An In atom (with a share of the trapped electrons; neighbours O at 2.14, 2.18 and 2.29 Å; nearest metal In at 2.84 Å; 3.81 Å from the defect) at an O vacancy holding one H (charge -1; as H on metal; the missing O was bonded to 1 In, 1 Ga and 2 Zn; nearest metals Zn at 1.6 Å, Zn at 1.9 Å, Ga at 2.2 Å, In at 2.6 Å and Ga at 3.0 Å) in amorphous InGaZnO₄ cooled from the melt at 3 K/ps was studied in LAK ΔSCF on r2SCAN geometries (remark: not checked against measurements; a learned potential made the glass; metals trap two of the electrons, and in HSE06 such forms are almost never as stable as charge +1; without the cell's charged background, about 0.2 eV higher per unit of positive charge), where its In 3d XPS binding energy shift vs. the mean over In atoms in the defect-free film equals -0.29 eV.